We ran r²SCAN + spin-orbit coupling on p-type conduction in guanajuatite (bismuth selenide) (remark: The undoped crystal's own electrons and holes change the coefficient by 10 μV/K or more up to 10¹⁸ per cm³ at 600 K and up to 10¹⁹ at 900 K, and the second set's often at heavier doping and lower temperature too. Those values, of which some even have their sign reversed, hang on the gap, and on giving electrons and holes the same relaxation time. r2SCAN usually makes a gap too narrow. HSE06 gives these bands a gap of 0.99 eV) and found that its S (900 K, doping 1e+18 cm⁻³) is -60 uV/K.
We ran HSE06 + spin-orbit coupling on holes in BaSrPdO3 (C2/m) and found that its S (900 K, doping 1e+18 cm⁻³) is 808 uV/K, its S (900 K, doping 1e+19 cm⁻³) is 610 uV/K, its S (900 K, doping 1e+20 cm⁻³) is 411 uV/K and its S (900 K, doping 1e+21 cm⁻³) is 212 uV/K.